B2 CoGa (Pm-3m), As substituting for Co, 1 in 16
functional: MS-PBEl
remark: doubtful: it includes the strain energy of another functional's geometry
substitution energy: 2.19 eV

fluorite-type CoSi2 (Fm-3m), Cr substituting for Si, 1 in 16
functional: r²SCAN
substitution energy: 0.89 eV

hexagonal BaPtCu (P-6m2), Sr substitutional on Ba (Sr_Ba), on 1 of 8 sublattice sites
functional: HSE
substitution energy: 0.00 eV

tetragonal Hf3Mn2Ag (P4/mmm), Au substitutional on Ag (Au_Ag), on 1 of 4 sublattice sites
functional: PET-OMat-S (machine-learned potential)
substitution energy: -0.97 eV

PbAt2 (C2/m), Te substituting for At, 1 in 24
functional: PET-MAD-S 1.6 (machine-learned potential)
remark: doubtful: it includes the strain energy of another functional's geometry
substitution energy: 0.99 eV

Fe3CoSi4 (R3), Au substituting for Fe, 1 in 12
functional: r²SCAN
substitution energy: 1.94 eV

hexagonal Bi2Ge3O9 (P63/m), C substitutional on Ge (C_Ge), on 1 of 6 sublattice sites
functional: HSE
substitution energy: 2.47 eV

monoclinic Hf3SnO8 (P2), Zr substitutional on Hf (Zr_Hf) (site 1 of 3), on 1 of 6 sublattice sites
functional: r²SCAN+D3(BJ)
substitution energy: 0.21 eV

triclinic In2Ga5Sb7 (P1), Sn substitutional on Sb (Sn_Sb) (site 5 of 7), on 1 of 14 sublattice sites
functional: r²SCAN
substitution energy: 0.72 eV

pilsenite (Bi4Te3) (R-3m), Sr substitutional on Bi (Sr_Bi) (6-fold site), on 1 of 16 sublattice sites
functional: SOGGA
substitution energy: -2.29 eV

LaYPd5Ga2 (P4/mmm), Cd substituting for Ga, 1 in 8
functional: HSE
substitution energy: 1.39 eV

SnS2 (Fd-3m), Te substituting for S, 1 in 32
functional: LDA
substitution energy: 0.88 eV